DFT results

CdBeF4 (I4_1/a, #88)
functional: r²SCAN
shear modulus: 41 GPa
Young's modulus: 110 GPa

Y2PaBH4 (R3m, #160)
functional: r²SCAN
shear modulus: 52.6 GPa
Young's modulus: 133 GPa

Ho3SbO3 (C2/m)
functional: r²SCAN
shear modulus: 51 GPa
Young's modulus: 133 GPa

Na2TiSi4O11 (I4, #79)
functional: r²SCAN
shear modulus: 47 GPa
Young's modulus: 109 GPa